DFT results

Compound & Symmetry & Case & Functional & Remark & Result \\
\hline
Ag4Cu3Pd3 & Cmmm & - & DFT-PBEsol & - & volume 14.5 Å³/atom \\
Hf2WTiC4 & R3m & (11-20) surface, 7.9 Å film & DFT-r2SCAN & - & calculated band gap 0.00 eV \\
body-centered cubic vanadium & - & substitutional Sn impurity (Sn_V), sublattice concentration 1/32 & DFT-HSE06 & - & density of states within about 0.4 eV of the Fermi level 1.062 states/eV per atom \\
Ca3MgNb2N6 & P1 & - & SevenNet-0 (machine-learned potential) & - & formation energy -1.11 eV/atom \\
Ca2CoCuN2 & Pmmm & neutral vacant Co site (Vac_Co), calculated in a cell of 24 atoms & DFT-PBEsol & doubtful: the moment doesn't fit the electron count, so bands are partly filled on this k-mesh & density of states within about 0.4 eV of the Fermi level 0.432 states/eV per atom; spin polarisation near the Fermi level 24.67 %; net spin moment of the cell 1.107 μB; largest spin moment on one atom 0.796 μB \\
HfNAt & - & O-on-N substitution (O_N) in a sheet, sublattice concentration 1/8 & r2SCAN+D3(BJ) & doubtful & substitution energy -1.47 eV \\
RhIr2Te6 & C2/m & Sb-on-Ir substitution (Sb_Ir), sublattice concentration 1/12 & DFT (LDA) & doubtful: it includes the strain energy of another functional's geometry & substitution energy 1.14 eV \\
tungsten digermanide & I4/mmm & - & HISS & - & density of states within about 0.4 eV of the Fermi level 0.121 states/eV per atom \\